## α-Al2O3 (R-3c), Ge on Al's site next to interstitial H, charge -1, spin 1/2, about C3 symmetry, nucleus: O with 3 Al at 1.83 to 1.91 Å and 1 Ge at 1.95 Å, 1.95 Å from the atom with the most spin, mean of 3 alike
HSE06 results
l = 1 component of the spin population in the atom's PAW sphere: 0.051 electrons

## m-HfO₂, point defect Y_Hf, charge +1, spin 1, about C1 symmetry, nucleus: O with 2 Hf at 2.14 to 2.17 Å and 1 Y at 2.36 Å, with the most spin
HSE06 results
remark: a lower, rearranged state exists
l = 1 component of the spin population in the atom's PAW sphere: 0.649 electrons